Computed values

## the reaction AlFI2* → AlFI* + I* on Al-terminated Ni2Al3(10-11)
optB88-vdW//rev-vdW-DF2 results
remark: this method puts whole depositions too far uphill
ΔE<sub>rxn</sub> (species adsorbed separately): -0.05 eV

## OH-terminated amorphous InGaZnO<sub>4</sub> (6.9 OH nm⁻²), band of the Al-O stretch of OH bonded to Al and In (one mode per cell) at the reacting site before the step O-H* + O-AlCl2* → (O)2AlCl* + HCl (earlier: AlCl3 monomer binds at O-H and loses Cl as HCl), supercell cross-section 1.2 nm²
PBEsol results
remark: one small patch, and a learned potential made the glass; other bonds also changed, which the equation doesn't show
average length of the stretching bonds: 1.790 Å